DFT results

When a (11-20) slab of silver copper fluoride AgCuF₆ (space group R-3) (7.9 Å thick film) is calculated with HISS, the electron affinity is 8.9 eV.

We ran DFT (PBEsol) on the silver gold sulfide AgAuS₂ (space group C2/m) and found that its frequency of the lowest Γ-point optical mode (negative values denote imaginary frequencies) is 39.71 cm-1.

We ran optB88-vdW on neutral antisite Hf on the Zr sublattice (site 2 of 2) in hafnium zirconium tantalum selenide HfZr₂TaSe₈ (space group P2/m) (24-atom cell, μi = μi(pure element)) (remark: doubtful: it includes the strain energy of another functional's geometry) and found that its defect formation enthalpy ΔHf is 0.1 eV.

We ran GAM on a (100) slab of La-Cu-In compound LaCuIn₃ (space group I4mm) (4.5 Å thick film) (remark: doubtful) and found that its mean density of states in a window of roughly ±0.2 eV centred on EF is 0.869 states/eV per atom.

When P substituting for As in Rb2SnAs2 (space group Ibam) (1 in 12) is calculated with HSE06 hybrid DFT, the lattice parameter a is 7.529 Å, the cell length b is 14.07 Å, the c-axis length is 6.963 Å, the mean dopant–neighbour distance over the 2 closest atoms is 2.542 Å and the change in average atomic volume is -0.621 %.

We ran DFT (PBEsol) on a (010) slab of scandium hafnium nitride Sc₄HfN₅ (space group Immm) (4.5 Å thick film) and found that its work function is 2.0 eV.

When the neutral Te vacancy in Hf₃TiSe₆Te₂ (space group P2/m) (24-atom supercell) is calculated with rVV10, the mean density of states in a window of roughly ±0.4 eV centred on EF is 0.437 states/eV per atom.

When Ba2VS4 (space group I4/mmm) is calculated with HSE06 hybrid DFT, the magnetization M is 0.1 Bohr magnetons per atom.